Computed values

MACE-MPA-0 (machine-learned potential) predicts that TaV2Mo2Si10 (space group No. 139) (remark: without LO-TO splitting) has a highest phonon wavenumber at q = 0 (without LO–TO splitting) of 393 cm⁻¹. PET-MAD-S 1.6 (machine-learned potential) gives PbZnSe2 (space group C2/m) (remark: without LO-TO splitting) a highest phonon wavenumber at q = 0 (without LO–TO splitting) of 173 cm⁻¹. MACE-MPA-0 (machine-learned potential) gives Ti2Zn3Al3 (space group Pmmm) (remark: without LO-TO splitting) a highest phonon wavenumber at q = 0 (without LO–TO splitting) of 326 cm⁻¹. PET-OMat-S (machine-learned potential) gives TaAu2Cu (space group P4/mmm) (remark: without LO-TO splitting) a highest phonon wavenumber at q = 0 (without LO–TO splitting) of 174 cm⁻¹. PET-MAD-S 1.6 (machine-learned potential) gives Pb4ZnSeTe4 (space group No. 8) (remark: without LO-TO splitting) a highest phonon wavenumber at q = 0 (without LO–TO splitting) of 183 cm⁻¹. HSE06 hybrid DFT gives SrNi2Ga2 (space group No. 70) (remark: without LO-TO splitting) a highest phonon wavenumber at q = 0 (without LO–TO splitting) of 265 cm⁻¹. rVV10 predicts that C3H5N3O8 (space group No. 36) (at a pressure of 2 GPa) (remark: without LO-TO splitting) has a highest phonon wavenumber at q = 0 (without LO–TO splitting) of 3117 cm⁻¹. HSE06 hybrid DFT gives CoGa2Al6 (space group No. 189) (remark: without LO-TO splitting) a highest phonon wavenumber at q = 0 (without LO–TO splitting) of 330 cm⁻¹. r2SCAN meta-GGA gives LiCd2InTe4 (space group No. 121) (remark: without LO-TO splitting) a highest phonon wavenumber at q = 0 (without LO–TO splitting) of 311 cm⁻¹. r2SCAN meta-GGA predicts that CaPb3 (space group No. 221) (ε_biax = -3% in the (001) plane) (remark: without LO-TO splitting) has a highest phonon wavenumber at q = 0 (without LO–TO splitting) of 160 cm⁻¹. rVV10 predicts that TaSn2S2Se4 (space group No. 8) (remark: without LO-TO splitting) has a highest phonon wavenumber at q = 0 (without LO–TO splitting) of 346 cm⁻¹. EAM (force field) predicts that Pd3Fe (space group No. 194) (remark: without LO-TO splitting) has a highest phonon wavenumber at q = 0 (without LO–TO splitting) of 224 cm⁻¹. PET-OMat-S (machine-learned potential) gives HfTiZr4Si4 (space group No. 83) (remark: without LO-TO splitting) a highest phonon wavenumber at q = 0 (without LO–TO splitting) of 411 cm⁻¹. PET-MAD-S 1.6 (machine-learned potential) predicts that Rb3TaCO8 (space group Cm) (remark: without LO-TO splitting) has a highest phonon wavenumber at q = 0 (without LO–TO splitting) of 1583 cm⁻¹. DFT-LDA gives VS2H (space group No. 160) (remark: without LO-TO splitting) a highest phonon wavenumber at q = 0 (without LO–TO splitting) of 1387 cm⁻¹. MACE-MPA-0 (machine-learned potential) gives Bi2FeScO6 (space group P4/mmm) (remark: without LO-TO splitting) a highest phonon wavenumber at q = 0 (without LO–TO splitting) of 660 cm⁻¹.